Computed values

a-SiO2 with a surface OH coverage of 4.1 per nm², reaction C2F3O2* + H* → CF3COOH at a full inhibitor layer of CF3COOH (bound by CF3COOH + OH* → C2O2F3* + H2O; 3.4 per nm²), supercell area of 1.45 nm² / optB88-vdW//r²SCAN+rVV10 (remark: r2SCAN+rVV10 missed its lab check on layers' densities and losses; one patch of a glass that a learned potential made; the slab has a lower form) / reaction energy with products at infinite separation: 1.31 eV
single Pd atom on freestanding 1H-WSe2 monolayer with an Se divacancy formed by removing the top and bottom Se atoms of one column / RPBE on r²SCAN+rVV10 geometries (remark: the same calculation in r2SCAN+rVV10 missed its lab check) / binding energy at the most stable site, relative to the free atom (positive = bound): 3.04 eV / relative energy of the permeation transition state (reference: isolated atom): 0.08 eV / most favorable site energy, adatom on the perfect sheet as reference: -1.88 eV / saddle-point energy for permeation through the sheet, relative to an adatom on the pristine sheet: 1.24 eV